Task: estimate the r2SCAN with spin–orbit coupling result for In2CaBa2As4 (C2/m, #12) (remark: The undoped crystal's own electrons and holes change the coefficient by 10 μV/K or more up to 10¹⁹ per cm³ at 600 K and up to 10¹⁹ at 900 K, and the second set's often at heavier doping and lower temperature too. Those values, of which some even have their sign reversed, hang on the gap, and on giving electrons and holes the same relaxation time. r2SCAN usually makes a gap too narrow. HSE06 gives these bands a gap of 0.76 eV).
Answer: Seebeck coefficient α at 300 K without doping -341 μV/K, Seebeck coefficient α at 600 K without doping -167 μV/K and Seebeck coefficient α at 900 K without doping -118 μV/K

Q: What does HSE06 with spin–orbit coupling give for BeAs2 (P21/c, #14)?
A: The intrinsic electron or hole concentration at 900 K is 2.3e+16 per cm³.